Computed values

crystal	space group	case	method	remark	result
Zr3In5Te2	No. 139	partner: SrTiO3(001)	r2SCAN+rVV10 with HSE06's edges	-	Φ_Bn at the SrTiO3(001) interface (r2SCAN+rVV10, HSE06 band edges) 1.72 eV; hole Schottky barrier in contact with SrTiO3(001) from r2SCAN+rVV10 using HSE06 band edges 1.63 eV
cubic ZnS (100) deposited on MgIn2S4 (100)	-	-	r2SCAN+rVV10 with HSE06 band edges	-	valence-band edge of ZnS above that of MgIn2S4 0.0960 eV; conduction-band edge of ZnS above that of MgIn2S4 0.773 eV
Hf3SiC2	No. 194	-	r²SCAN	-	E_f -0.95 eV/atom
MgO (100) on top of ZnSb (001)	-	-	r2SCAN+rVV10	-	work of separation 0.297 J/m^2; shortest nearest-neighbor distance across the interface 3.12 Å; interface dipole (ID) -0.290 eV
ScSb (100) on top of Nb3Te4 (10-10)	-	-	r2SCAN+rVV10	-	shortest nearest-neighbor distance across the interface 2.72 Å
NiAl (110) on top of In4Sn3O12 (001)	-	-	r2SCAN+rVV10	-	shortest nearest-neighbor distance across the interface 1.81 Å; interface dipole (ID) -0.0207 eV
cubic CuI (110) deposited on CuInSe2 (110)	-	-	r2SCAN+rVV10 with HSE06 band edges	-	valence-band edge of CuI above that of CuInSe2 -0.0325 eV; conduction-band edge of CuI above that of CuInSe2 1.78 eV
MgO (100) on top of hexagonal CuAlO2 (10-10)	-	-	r2SCAN+rVV10	-	work of separation 0.745 J/m^2; shortest nearest-neighbor distance across the interface 2.19 Å; interface dipole (ID) -0.198 eV
Ag3PO4 (110) on top of PbZrO3 (100)	-	-	r2SCAN+rVV10	-	work of separation 1.19 J/m^2; shortest nearest-neighbor distance across the interface 2.04 Å; interface dipole (ID) 0.162 eV
Ga0.375Al0.625N/Ga0.9375In0.0625N grown on Ga0.375Al0.625N(0001)	-	-	HSE06 with spin–orbit coupling	-	conduction-band edge of Ga0.9375In0.0625N above that of Ga0.375Al0.625N -0.964 eV; calculated bandgap of Ga0.375Al0.625N 4.61 eV; calculated bandgap of Ga0.9375In0.0625N 3.00 eV
Al5MoO9	No. 147	-	r²SCAN	-	V/N 8.9 Å³ per atom
LaLuO3 (001) on top of LaInO3 (001), lattice match 2	-	-	r2SCAN+rVV10	-	work of separation 2.94 J/m^2; shortest nearest-neighbor distance across the interface 2.16 Å; interface dipole (ID) -0.473 eV
RuO2 (110)/1L-SnSe junction	-	-	r2SCAN+rVV10 with HSE06 band edges	the sheet didn't stay whole; this method failed a lab check: a barrier's change between two contacts, against spectra	n-type Schottky barrier 1.17 eV; p-type Schottky barrier 0.374 eV
In (110) on top of ScTaO4 (11-1)	-	-	r2SCAN+rVV10	this method failed a lab check: work of separation	work of separation 0.540 J/m^2
NdTe (100)/AlN (10-10) contact	-	-	r2SCAN+rVV10 with HSE06 band edges	this method failed a lab check: a barrier's change between two metals on one substrate; 4f levels left out	n-type Schottky barrier 2.18 eV; p-type Schottky barrier 3.46 eV
Pd (100) on top of CaS (100)	-	-	r2SCAN+rVV10	-	shortest nearest-neighbor distance across the interface 2.45 Å; interface dipole (ID) 1.76 eV
Au/InAs (110)	-	-	r²SCAN	-	interfacial energy γ 0.498 J/m^2
Hf2Te	No. 12	-	r²SCAN	-	net magnetic moment μ 0.00 μ_B/atom
AlTi on top of a-HfO2	-	-	r2SCAN with HSE06 band edges	a learned potential made the glass; doubtful	p-type Schottky barrier 4.27 eV
Nb6Ga3N2	No. 193	-	r²SCAN	-	net magnetic moment μ 0.00 μ_B/atom
SrF2 (110) deposited on SiGe (110), lattice match 2	-	-	r2SCAN+rVV10 with HSE06 band edges	-	valence-band edge of SrF2 above that of SiGe -3.68 eV; conduction-band edge of SrF2 above that of SiGe 4.38 eV
PbTe (100) on top of CdZnTe2 (100) [zincblende (110)]	-	-	r2SCAN+rVV10	-	work of separation 0.288 J/m^2; shortest nearest-neighbor distance across the interface 2.95 Å; interface dipole (ID) -0.456 eV
Nb (110)/HfO2 (−111) (baddeleyite structure) stack	-	-	r2SCAN+rVV10	this method failed a lab check: a work of adhesion's change between two substrates	work of separation 1.92 J/m^2; min(W_sep, 2γ_metal) 1.92 J/m^2; Young–Dupré contact angle 103 deg
Mg (0001) on top of Ti2Se (010)	-	-	r2SCAN+rVV10	-	work of separation 1.53 J/m^2; shortest nearest-neighbor distance across the interface 2.58 Å; contact potential difference (CPD) 0.131 eV